Simulation summary

- CuLiF4 [I4/mcm, tetragonal]: r2SCAN+U density ρ 3.89 g cm⁻³, energy above the lowest-energy combination of other phases 93 meV per atom
- Sn2NaTe3 [Pnma, orthorhombic]: r2SCAN+rVV10 total magnetic moment per atom 0.00 μ_B/atom
- Mg2V3O9 [Cc]: r2SCAN+U density ρ 3.37 g cm⁻³, energy above the lowest-energy combination of other phases 98 meV per atom
- In4CdSb4Se [R3m, rhombohedral], hydrogen at an interstitial site (H_{i}): a hydrogen-like model (on r2SCAN+rVV10's band mass) (remark: a hydrogen-like estimate) donor ionisation energy E_C − E_D calculated with HSE06 0.00 eV, HSE06 depth of the defect's deepest level from the nearer band edge 0.00 eV